First-principles data

| formula | space group | functional | remark | energy of formation [eV per atom] |
|---|---|---|---|---|
| LiInO2 | Cmmm | PBE | - | -1.68 |
| CdHg4ZnS6 | Cm, #8 | PBEsol | - | -0.37 |
| TiTaRu2 | P4/mmm, #123 | AM05 | - | -0.52 |
| NaGaSeTe | P-6m2, #187 | LDA | - | -0.16 |
| Au4PdIn2Sn | Pmm2, #25 | PBE | doubtful: it includes the strain energy of another functional's geometry | -0.12 |
| Co3Au3Sn2 | R-3m, #166 | PBEsol | - | 0.13 |
| Zn3CTe | P3m1 | MACE-MPA-0 (machine-learned potential) | - | 0.47 |
| La2Pd3IrGe4 | P4mm, #99 | PBE | - | -0.84 |